First-principles data

crystal & system & method & remark & upper bound on log10(k∞/s⁻¹) at 200 °C & upper bound on log10(k∞/s⁻¹) at 300 °C & upper bound on log10(k∞/s⁻¹) at 400 °C \\
\hline
gas-phase reaction Cu(mmp) → Cu + mmp & mmp: 1-methoxy-2-methyl-2-propoxo & a collision-limit estimate on CCSD(T)//PBE0-D3(BJ) & not checked against measurements; the program warned about an electronic state & -17.4 & -11.5 & -7.3 \\